Calculated properties

According to HSE06-D3(BJ)//r2SCAN+rVV10 with a ωB97M-V cluster correction, the reaction O-H* + AlMe3 → O-AlMe2* + CH4 (first ligand exchange) on OH/NH-terminated β-Si3N4(0001) (6.0 and 6.0 nm⁻², respectively) (1.50 nm² cell) (remark: not checked against measurements) has a binding energy of the reactant to the surface (negative if bound) of -1.20 eV, an overall reaction energy ΔE (isolated reactants → isolated products) of -2.04 eV, an E(adsorbed products before desorption) − E(separated reactants) of -2.32 eV and a desorption energy of the gaseous byproduct of 0.28 eV.
At the r2SCAN+rVV10 level, the reaction AlCl3(g) + NH2* → NH(AlCl2)* + HCl(g) (exchange with a surface group; the two bonds swap partners) at a surface In atom on otherwise clean InN(10-10) (a neighbouring N bears H, 1.61 nm² cell) (remark: not checked against measurements; the surface rearranged as it relaxed) shows an E_ads of the unreacted molecule (negative = bound) of -3.80 eV.
According to RPBE//r2SCAN+rVV10, the reaction O-H* + Ta(OEt)5 → O-Ta(OEt)4* + EtOH (first ligand exchange) on hydroxylated α-Al2O3(0001) (15.3 bridging OH nm⁻²) (1.37 nm² cell) (remark: not checked against measurements) has a binding energy of the reactant to the surface (negative if bound) of 0.59 eV, an overall reaction energy ΔE (isolated reactants → isolated products) of 0.91 eV, a ΔE_rxn (separated reactants → separated products, best site found) of 0.70 eV, an E(adsorbed products before desorption) − E(separated reactants) of 0.63 eV and a desorption energy of the gaseous byproduct of 0.28 eV.
At the HSE06-D3(BJ)//r2SCAN+rVV10 with a ωB97M-V cluster correction level, the etch step (*Ge)GeCl3 + F(g) → *Ge• + GeCl3F(g) (F• breaking the last Ge-Ge back bond; once the site has reacted with 2 Cl2) on (2×1) Ge(100) with Cl on every dimer atom, one each (1.28 nm² cell) (remark: not checked against measurements; includes the strain of a crowded layer) shows an adsorption energy E_ads prior to reaction, with negative values for exothermic adsorption of -0.33 eV.
At the HSE06-D3(BJ)//r2SCAN+rVV10 level, the reaction SnCl4(g) → SnCl3* + Cl* (dissociative adsorption; SnCl3 goes to the Si rest atom and Cl to the Si adatom) at an adatom and the nearest rest atom (bare Si and bare Si) on clean Si(111)-2×2, adatom reconstruction (1.54 nm² cell) (remark: not checked against measurements) shows a binding energy of the reactant to the surface (negative if bound) of -1.76 eV and a reaction energy relative to the separated reactants of -3.46 eV.
According to ωB97M-V//r2SCAN+rVV10, the reaction O-H* + In(NMe2)3 → O-In(NMe2)2* + HNMe2 (first ligand exchange) on hydroxylated beta-Ga2O3 (010) surface with 5.8 terminal and 5.8 bridging OH groups per square nanometre (1.37 nm² cell) (remark: not checked against measurements; a more strongly bound state lies off this path) has an E_ads of the unreacted molecule (negative = bound) of -2.16 eV.
According to RPBE//r2SCAN+rVV10, the reaction Ga-O-H* + GaMe3 → Ga-O-GaMe2* + CH4 (next cycle's ligand exchange; following O-H* + GaMe3 → O-GaMe2* + CH4 and then O-GaMe2* + H2O → O-GaMe(OH)* + CH4 and then O-GaMe(OH)* + H2O → O-Ga(OH)2* + CH4; the grafted Ga is bonded to one O and one OH of the surface) on α-cristobalite SiO2(101) with 4.9 single silanols per nm² (1.63 nm² cell) (remark: not checked against measurements; the starting surface has a lower form) has a binding energy of the reactant to the surface (negative if bound) of -0.14 eV, an overall reaction energy ΔE (isolated reactants → isolated products) of -0.85 eV, a ΔE_rxn (separated reactants → separated products, best site found) of -0.75 eV, an E(adsorbed products before desorption) − E(separated reactants) of -0.77 eV and a desorption energy of the gaseous byproduct of -0.07 eV.
At the HSE06-D3(BJ)//r2SCAN+rVV10 level, the ligand transfer F* + NbCl5 → Cl* + NbFCl4, which hands Cl to a top Ga atom (originally bonded to 5 F) on GaF3(01-12) at its fivefold site (2.01 nm² cell) (remark: not checked against measurements) shows an adsorption energy E_ads prior to reaction, with negative values for exothermic adsorption of -1.68 eV.
According to RPBE//r2SCAN+rVV10, the reaction Si2H6(g) → SiH3* + SiH3* (dissociative adsorption) at the two atoms of one dimer (bare As and bare As) on clean GaAs(001)-(2×4)β2 (the dimer is a top one, 2.55 nm² cell) (remark: not checked against measurements) has an E_ads of the unreacted molecule (negative = bound) of 0.25 eV and a reaction energy relative to the separated reactants of 1.45 eV.
At the HSE06-D3(BJ)//r2SCAN+rVV10 level, the ligand transfer F* + SiH2Cl2 → Cl* + SiH2FCl, which hands Cl to a top Zn atom (originally bonded to 4 F and 1 O) on fluorinated wurtzite ZnO (10-10) surface with an F coverage of 11.9 nm⁻² (1.34 nm² cell) (remark: not checked against measurements; the surface is metastable, as it has a lower form) shows an adsorption energy E_ads prior to reaction, with negative values for exothermic adsorption of -0.54 eV, an overall reaction energy, separated reactants to separated products of -1.01 eV, an energy of reaction from the isolated reactants to the adsorbed products, without desorption of -1.56 eV and a desorption energy of the product molecule of 0.55 eV.
At the rev-vdW-DF2//r2SCAN+rVV10 level, the ligand transfer F* + Hacac → acac* + HF, which hands acac to a top Al atom (originally bonded to 3 N and 3 F) on AlN(0001) with three F for every four top Al atoms (1.33 nm² cell) (remark: not checked against measurements; the polar slab has an unscreened field) shows an adsorption energy E_ads prior to reaction, with negative values for exothermic adsorption of -3.30 eV, an energy of reaction from the isolated reactants to the adsorbed products, without desorption of -3.18 eV and an overall reaction energy for the lowest-energy surface structure found, separated reactants to separated products of -1.87 eV.
According to ωB97M-V//r2SCAN+rVV10, the etch step *Ga + *PH2 + HCl(g) → *Ga-Cl + PH3(g) (HCl turning PH2 into PH3; once the site has reacted with 2 HCl) on bare GaP(110) (1.25 nm² cell) (remark: not checked against measurements) has an adsorption energy E_ads prior to reaction, with negative values for exothermic adsorption of -0.38 eV, an overall reaction energy, separated reactants to separated products of 0.62 eV, a ΔE_rxn (separated reactants → separated products, most favourable site found) of -0.80 eV and an energy of reaction from the isolated reactants to the adsorbed products, without desorption of -0.39 eV.